{"compound": "monoclinic hafnium(IV) oxide", "space_group": "P21/c, No. 14", "system": "Ta-on-Hf substitution next to a Sr-on-Hf substitution (TaHf–SrHf), charge 0, spin 1/2, about C1 symmetry, nucleus: Hf with 7 O at 2.03 to 2.27 Å, 3.89 Å from the atom with the most spin", "method": "PBEsol on HSE06 geometries", "remark": "the isotropic part lacks core polarization", "isotropic component of the ¹⁷⁷Hf hyperfine tensor [MHz]": 3.20, "¹⁷⁷Hf anisotropic hyperfine parameter b (A∥ = a + 2b) [MHz]": 3.50}